Within harmonic transition-state theory on r2SCAN+rVV10//rev-vdW-DF2, the reaction Al(Me-amd)I* → AlI* + Me-amd* on Al-terminated Ni2Al3(10-11) (Me-amd: N,N'-dimethylacetamidinate) (remark: the same calculation in rev-vdW-DF2 missed its lab check on barriers) is found to have a log10 of the forward rate constant in s⁻¹ (200 °C) of 4.7, a log10 of the forward rate constant in s⁻¹ (300 °C) of 6.3, a log10 of the forward rate constant in s⁻¹ (400 °C) of 7.5 and a log10 of the backward rate constant in s⁻¹ (300 °C, per site at unit coverages) of 5.2.
Hafnium-site iron in baddeleyite-type hafnia was studied in HSE06 (remark: this method missed its lab check on levels), where its emission width at 300 K (hole capture at charge -2) equals 0.65 eV.
The reaction Si-O + NH3 → Si-NH2 + H-O of one molecule with one Si-O bond in a-TiSi2O6 (mean over 3 typical bonds) was studied in r2SCAN+rVV10 (remark: barely checked against measurements; a learned potential made the glass; probably about 0.2 eV too low, to judge by coupled cluster on molecules; the search is unsure in glasses with a metal; at some sites the attacked bond doesn't fully break; at some sites it includes a lasting rearrangement of the glass), where its transition-state energy (relative to the free gas and the empty glass) equals 1.72 eV.
Br at a vacancy trap on the Al sublattice of Ru2Al3 [I4/mmm] (the lowest of the inequivalent Al sites, Br next to 5 Ru and 5 Al) was studied in r²SCAN, where its shortest Br-Ru distance equals 2.43 Å, its shortest Br-Al distance equals 2.82 Å and its distance of Br from the nearest ideal Al site (a vacated one) equals 0.09 Å.
the gas-phase dissociative ionization e⁻ + GaMe(OSiMe3) → GaMe + OSiMe3⁺ (rearranged) + 2 e⁻ was studied in CCSD(T)//ωB97X-D3(BJ) (remark: not checked against measurements), where its thermochemical threshold energy at 0 K equals 9.18 eV.
a single S_N substitution 4.3 Å below the (100) surface of TiN was studied in r2SCAN+rVV10 on rescaled rev-vdW-DF2 geometries (remark: the same calculation in rev-vdW-DF2 missed its lab check on pure metals), where its substitution energy (S taken from gaseous H2S minus H2, N returned to gaseous NH3 minus 3/2 H2) equals 2.74 eV.
Within LAK on r2SCAN geometries, an H atom (of a hydroxyl; nearest O at 1.027 and 1.59 Å; its O has Ga at 1.91 Å (which has 4 O), Zn at 2.03 Å (4 O), Zn at 2.12 Å (4 O)) at interstitial H (charge -1; as a hydroxyl; nearest metals Zn at 2.5 Å, Ga at 2.5 Å, Zn at 2.5 Å, Ga at 2.6 Å and Ga at 3.0 Å) in amorphous GaZnO_x (Ga/Zn = 1/1) (remark: such values missed their lab check, which had only other elements; a learned potential made the glass; metals trap two of the electrons; includes a lasting rearrangement of the glass) is found to have a quadrupole coupling C_Q of ²H of 0.138 MHz and a field-gradient asymmetry η of 0.03.
Zirconium-site bismuth in monoclinic zirconium dioxide [P2_1/c] (net spin 0 μB at charge +1 and 1 μB at charge 0) was studied in HISS (remark: one charge is never the lowest (negative U); such barriers missed their lab check, and real ones can be far lower), where its Marcus capture barrier (electron capture at charge +1) equals 0.96 eV.